Computed values

DFT (LDA) predicts that trigonal HfS2SnTe2 in P-3m1 has a near-Fermi-level density of states (DOS, window half-width ≈ 0.2 eV) of 0.209 states/eV per atom.
DFT-PBEsol predicts that orthorhombic PtZn in Pmmn has a near-Fermi-level density of states (DOS, window half-width ≈ 0.2 eV) of 0.323 states/eV per atom, a Fermi-surface average of vF of 7.976 10⁵ m/s, a G_Hill of 50.63 GPa, an isotropic Young's modulus in the Voigt–Reuss–Hill (VRH) scheme of 139.2 GPa, a ν_VRH of 0.375 and a polycrystalline longitudinal elastic wave velocity vl of 4.090 km/s.
DFT (LDA) gives orthorhombic Al4CoNi3 in Pmmm ((100) biaxial strain, ε = +2%) a near-Fermi-level density of states (DOS, window half-width ≈ 0.2 eV) of 0.468 states/eV per atom.
r2SCAN+D3(BJ) predicts that trigonal N2STi2 in P-3m1 has a near-Fermi-level density of states (DOS, window half-width ≈ 0.2 eV) of 0.034 states/eV per atom.
DFT-r2SCAN predicts that B1 AmP has a near-Fermi-level density of states (DOS, window half-width ≈ 0.2 eV) of 1.431 states/eV per atom, a Fermi-surface average of vF of 2.119 10⁵ m/s, a spin polarization near EF of 99.27 % and a highest spin magnetic moment among all atomic sites of 5.951 μ_B.
MVS gives monoclinic Ag3AuBa3In2 in Cm (under biaxial strain of +1% in the (100) plane, other dimensions fixed) a near-Fermi-level density of states (DOS, window half-width ≈ 0.2 eV) of 0.645 states/eV per atom.
DFT-PBEsol predicts that rhombohedral BaIrMgSr in R3m ((0001) biaxial strain, ε = -1.2%) has a near-Fermi-level density of states (DOS, window half-width ≈ 0.2 eV) of 0.789 states/eV per atom, a total energy per atom referenced to zero strain of 2.678 meV atom⁻¹ and an average in-plane stress (tensile positive) of -1.018 GPa.
vdW-DF2 gives rhombohedral Ga2LaPt4Zn in R-3m a near-Fermi-level density of states (DOS, window half-width ≈ 0.2 eV) of 0.393 states/eV per atom.
DFT-PBEsol predicts that tetragonal Al3CoCu2 in P4/mmm has a near-Fermi-level density of states (DOS, window half-width ≈ 0.2 eV) of 0.336 states/eV per atom, a spin polarization near EF of -16.70 % and a highest spin magnetic moment among all atomic sites of 0.474 μ_B.
OFR2 gives OsRuRh8 in P2/m (-1% biaxial strain in the (100) plane) (remark: doubtful: the average over energy may be far from the value at the Fermi level itself, and can even change the other way) a near-Fermi-level density of states (DOS, window half-width ≈ 0.2 eV) of 1.154 states/eV per atom.
DFT (LDA) predicts that cubic Cu3Nb in Fm-3m has a near-Fermi-level density of states (DOS, window half-width ≈ 0.2 eV) of 0.371 states/eV per atom and a Fermi-surface average of vF of 4.044 10⁵ m/s.
DFT-r2SCAN gives TaW7 in C2/m (+0.8% uniaxial strain along [100]) a near-Fermi-level density of states (DOS, window half-width ≈ 0.2 eV) of 0.351 states/eV per atom, a total energy per atom referenced to zero strain of 1.120 meV atom⁻¹ and a σ_uniaxial (tensile > 0) of 2.817 GPa.
TM gives tetragonal Al3AsN2 in I-4m2 a near-Fermi-level density of states (DOS, window half-width ≈ 0.2 eV) of 0.074 states/eV per atom.
DFT (LDA) predicts that orthorhombic AlAsGaN in Pmm2 has a near-Fermi-level density of states (DOS, window half-width ≈ 0.2 eV) of 0.160 states/eV per atom and a Fermi-surface average of vF of 3.988 10⁵ m/s.
r2SCAN+D3(BJ) predicts that tetragonal Ca3CuN2O in P4/mmm (+3% uniaxial deformation along [001], cell otherwise fixed) has a near-Fermi-level density of states (DOS, window half-width ≈ 0.2 eV) of 0.542 states/eV per atom, a total energy per atom referenced to zero strain of 9.414 meV atom⁻¹ and a σ_uniaxial (tensile > 0) of 6.477 GPa.
TM gives NbCo2Ir in Fm-3m (on the lattice of NbCo2Al) a near-Fermi-level density of states (DOS, window half-width ≈ 0.2 eV) of 1.565 states/eV per atom, a Fermi-surface average of vF of 2.428 10⁵ m/s, a spin polarization near EF of -29.19 % and a highest spin magnetic moment among all atomic sites of 1.490 μ_B.
SG4 gives orthorhombic Bi3Cs4Tl in Pmm2 a near-Fermi-level density of states (DOS, window half-width ≈ 0.2 eV) of 0.348 states/eV per atom.
v2-sregTM predicts that Y2RePt3Si4 in P-4m2 (+4.5% biaxial strain in the (001) plane) has a near-Fermi-level density of states (DOS, window half-width ≈ 0.2 eV) of 0.401 states/eV per atom.
N12 gives tetragonal CoNb5W4 in P4/mmm (remark: not the ground state; doubtful) a near-Fermi-level density of states (DOS, window half-width ≈ 0.2 eV) of 0.808 states/eV per atom.
DFT-PBEsol predicts that Pt7Al in Fm-3m has a near-Fermi-level density of states (DOS, window half-width ≈ 0.2 eV) of 1.165 states/eV per atom.
DFT-r2SCAN predicts that cubic Be5Fe in F-43m ([001] axis strained uniaxially by -3%) has a near-Fermi-level density of states (DOS, window half-width ≈ 0.2 eV) of 0.423 states/eV per atom, a spin polarization near EF of -71.64 %, a highest spin magnetic moment among all atomic sites of 1.844 μ_B, a total energy per atom referenced to zero strain of 5.044 meV atom⁻¹ and a σ_uniaxial (tensile > 0) of -8.366 GPa.
DFT-r2SCAN predicts that orthorhombic IrPd4RuSi3 in Amm2 has a near-Fermi-level density of states (DOS, window half-width ≈ 0.2 eV) of 0.526 states/eV per atom, a G_Hill of 62.65 GPa, an isotropic Young's modulus in the Voigt–Reuss–Hill (VRH) scheme of 170.3 GPa, a ν_VRH of 0.359, a polycrystalline longitudinal elastic wave velocity vl of 5.218 km/s and a polycrystalline shear wave velocity of 2.444 km/s.
LAK gives ScPdSn in P-62m a near-Fermi-level density of states (DOS, window half-width ≈ 0.2 eV) of 0.297 states/eV per atom.
OFR2 gives tetragonal CuLa2Ni in P4/mmm a near-Fermi-level density of states (DOS, window half-width ≈ 0.2 eV) of 1.015 states/eV per atom and a Fermi-surface average of vF of 3.797 10⁵ m/s.
mBEEF gives monoclinic AgInSn in C2/m ([001] axis strained uniaxially by -1%) a near-Fermi-level density of states (DOS, window half-width ≈ 0.2 eV) of 0.442 states/eV per atom.
BEEF-vdW predicts that monoclinic IrSi in P2_1/c ((001) biaxial strain, ε = -1.2%) has a near-Fermi-level density of states (DOS, window half-width ≈ 0.2 eV) of 0.113 states/eV per atom, a total energy per atom referenced to zero strain of 4.704 meV atom⁻¹ and an average in-plane stress (tensile positive) of -4.426 GPa.
DFT-r2SCAN gives KAgCl3 in R-3c (+0.8% biaxial strain in the (0001) plane) a near-Fermi-level density of states (DOS, window half-width ≈ 0.2 eV) of 0.272 states/eV per atom, a total energy per atom referenced to zero strain of 0.434 meV atom⁻¹ and an average in-plane stress (tensile positive) of 0.409 GPa.
BLYP gives ScPdLiAl in I-4m2 a near-Fermi-level density of states (DOS, window half-width ≈ 0.2 eV) of 0.888 states/eV per atom and a Fermi-surface average of vF of 2.818 10⁵ m/s.
MS0 gives MgV4Co5 in P4/mmm a near-Fermi-level density of states (DOS, window half-width ≈ 0.2 eV) of 0.469 states/eV per atom, a spin polarization near EF of 59.53 % and a highest spin magnetic moment among all atomic sites of 1.493 μ_B.
DFT (LDA) gives UFe2Si2 in I4/mmm (+2.25% biaxial strain in the (001) plane) a near-Fermi-level density of states (DOS, window half-width ≈ 0.2 eV) of 0.866 states/eV per atom and a highest spin magnetic moment among all atomic sites of 0.000 μ_B.
rev-vdW-DF2+SOC predicts that MnAs2Se2 in P-3m1 has a near-Fermi-level density of states (DOS, window half-width ≈ 0.2 eV) of 0.480 states/eV per atom, a highest spin magnetic moment among all atomic sites of 2.240 μ_B and a largest magnitude of the atomic orbital moment μL of 0.021 μ_B.
DFT-r2SCAN predicts that rhombohedral IrNi3V4 in R-3m (pressurized to 4.5 GPa) (remark: doubtful) has a near-Fermi-level density of states (DOS, window half-width ≈ 0.2 eV) of 0.817 states/eV per atom, a spin polarization near EF of -24.08 % and a highest spin magnetic moment among all atomic sites of 1.319 μ_B.